DFT results

Li3RhH4 [Cmcm], neutral H vacancy (site 2 of 2), 48-atom cell, from the pure elements / DFT (PBEsol) / defect formation energy: 1.57 eV